formula & space group & functional & remark & result \\
\hline
Na$_{2}$ZnSi$_{2}$O$_{6}$ & C2/c, #15 & HSE06 & - & computed E$_{g}$ (direct) 5.53 eV; computed band gap with SOC 5.53 eV \\
rubidium silicide & P$\bar{4}$3n, #218 & r2SCAN & - & computed E$_{g}$ (direct) 1.70 eV \\
Cs2GaSb2 & Pnma & HSE06 & - & computed E$_{g}$ (direct) 1.53 eV; computed band gap with SOC 1.50 eV; computed direct band gap with SOC 1.51 eV \\
Ca$_{2}$SnO$_{2}$S$_{2}$ & C2/m, #12 & HSE06 & - & computed E$_{g}$ (direct) 3.42 eV; computed band gap with SOC 3.41 eV; computed direct band gap with SOC 3.42 eV \\
Sn$_{3}$S$_{2}$I$_{2}$ & C2/m, #12 & HSE06 & - & computed E$_{g}$ (direct) 1.50 eV; computed band gap with SOC 1.32 eV; computed direct band gap with SOC 1.43 eV \\
PbSe3 & P21/m & GW (G0W0@HSE06) & - & computed E$_{g}$ (direct) 0.70 eV; renormalisation factor Z at the valence-band maximum 0.76; renormalisation factor Z at the conduction-band minimum 0.75 \\
AgAuF$_{5}$ & P$\bar{1}$, #2 & HSE06 & - & computed E$_{g}$ (direct) 2.51 eV \\
X1-erbium monosilicate & - & HSE06 & 4f levels left out & computed E$_{g}$ (direct) 6.73 eV \\
CaNi(CO$_{3}$)$_{2}$ & R$\bar{3}$, #148 & HSE06 & - & computed E$_{g}$ (direct) 5.71 eV \\
KLiWF$_{6}$ & C2/c, #15 & r2SCAN+U & - & computed E$_{g}$ (direct) 2.44 eV; computed band gap with SOC 2.42 eV \\
KAg2CrCl6 & R3 & HSE06 & - & computed E$_{g}$ (direct) 2.96 eV \\
AgFeCl$_{5}$ & C2/c, #15 & r2SCAN+U+rVV10 & - & computed E$_{g}$ (direct) 0.14 eV \\
RaAu$_{2}$F$_{8}$ & I$\bar{4}$, #82 & r2SCAN & - & computed E$_{g}$ (direct) 3.14 eV; computed band gap with SOC 2.92 eV \\
Nb$_{2}$Rh$_{2}$InSb & I$\bar{4}$2d, #122 & HSE06 & - & computed E$_{g}$ (direct) 0.86 eV; computed band gap with SOC 0.81 eV; computed direct band gap with SOC 0.81 eV \\
silver zinc phosphate & I$\bar{4}$, #82 & HSE06 & - & computed E$_{g}$ (direct) 4.31 eV; computed band gap with SOC 3.72 eV \\
Mg$_{3}$Hf$_{2}$TiN$_{6}$ & C2/m, #12 & HSE06 & - & computed E$_{g}$ (direct) 1.97 eV; computed band gap with SOC 1.73 eV; computed direct band gap with SOC 1.94 eV \\
LiBa$_{2}$Si$_{3}$ & Fddd, #70 & r2SCAN & - & computed E$_{g}$ (direct) 0.25 eV \\
CH10BN3 & I41/amd & r2SCAN+rVV10 & - & computed E$_{g}$ (direct) 5.79 eV \\
K$_{2}$TaBr$_{2}$Cl$_{4}$ & C2/m, #12 & HSE06 & - & computed E$_{g}$ (direct) 1.47 eV \\
Ni(SO$_{4}$)$_{2}$ & R3, #146 & HSE06 & - & computed E$_{g}$ (direct) 1.54 eV \\
Cs4AuCl3 & Cmmm & HSE06 & - & computed E$_{g}$ (direct) 4.11 eV; computed band gap with SOC 3.93 eV; computed direct band gap with SOC 4.04 eV \\
SiAsTe$_{3}$ & R$\bar{3}$, #148 & HSE06 & - & computed E$_{g}$ (direct) 1.15 eV; computed band gap with SOC 0.89 eV; computed direct band gap with SOC 0.93 eV \\
Ti2VO6 & P42/mnm & GW (G0W0@r2SCAN) & - & computed E$_{g}$ (direct) 1.54 eV; computed band gap with SOC 1.52 eV; renormalisation factor Z at the valence-band maximum 0.67; renormalisation factor Z at the conduction-band minimum 0.69 \\
Na$_{2}$CuNbS$_{4}$ & P$\bar{4}$2m, #111 & r2SCAN+rVV10 & - & computed E$_{g}$ (direct) 2.37 eV \\
Cs5AuBi2 & R-3m & HSE06 & - & computed E$_{g}$ (direct) 1.57 eV; computed band gap with SOC 0.84 eV; computed direct band gap with SOC 1.18 eV \\
K2Ba(CO3)2 & R-3m & HSE06 & - & computed E$_{g}$ (direct) 5.04 eV; computed band gap with SOC 5.04 eV \\
Ga5As2PS3 & Pmm2 & r2SCAN & - & computed E$_{g}$ (direct) 1.63 eV \\
CaAgTeF & P4/nmm, #129 & HSE06 & - & computed E$_{g}$ (direct) 2.17 eV; computed band gap with SOC 1.94 eV; computed direct band gap with SOC 1.94 eV \\
C$_{22}$H$_{22}$MnN$_{8}$O$_{6}$S$_{2}$ & P$\bar{1}$, #2 & HSE06 & - & computed E$_{g}$ (direct) 2.76 eV \\
TlAgCu2Br4 & I222 & HSE06 & - & computed E$_{g}$ (direct) 3.67 eV; computed band gap with SOC 2.94 eV; computed direct band gap with SOC 3.01 eV \\
CaPbMnCl$_{6}$ & P$\bar{3}$1c, #163 & HSE06 & - & computed E$_{g}$ (direct) 4.71 eV; computed band gap with SOC 3.82 eV \\
ZnFeGeO4 & P4122 & HSE06 & - & computed E$_{g}$ (direct) 1.70 eV \\